Calculated properties

beta-trisilicon tetranitride, Re-for-Si substitution (Re_Si), charge +2, spin 1/2, about Cs symmetry | DD-PBE0 on HSE06 geometries | spin population summed over all N atoms: 0.27 electrons | spin population summed over all Re atoms: 0.66 electrons | spin population summed over all Si atoms: 0.07 electrons